We ran PBEsol on iron monoboride(001) (Pnma) (d_slab = 5.9 Å) and found that its net magnetic moment is 0.9 μB per atom.

When Co2 Fe1 Ni1 (Pmm2) is calculated with PBE, the net magnetic moment is 1.6 μB per atom.

When a (0001)-oriented film of Co3 Ta1 (≈10-Å-thick layer) is calculated with PBE, the net magnetic moment is 0.5 μB per atom.

We ran PBEsol on Ni2 Pt1 (P2/m) and found that its net magnetic moment is 0.5 μB per atom.